r²SCAN ΔSCF gives a Mg atom occupying a Ga lattice site complexed with the F interstitial in α-GaN (charge 0, atom: Mg with 1 F at 1.86 Å, 4 N at 1.98 to 2.38 Å and 2 Ga at 2.71 Å, part of the defect) (remark: such values missed their lab check, which had only other elements; the frozen core may make Mg's shifts 10 to 20% too large) a Mg 2p binding energy minus that of magnesium substituting for gallium in charge state -1 of 0.84 eV, a Mg 2p BE shift due to initial-state effects, relative to the Mg-on-Ga defect at q = -1 of 0.82 eV and a final-state relaxation contribution to the Mg 2p BE shift (reference: Mg on the Ga sublattice at charge -1) of 0.02 eV.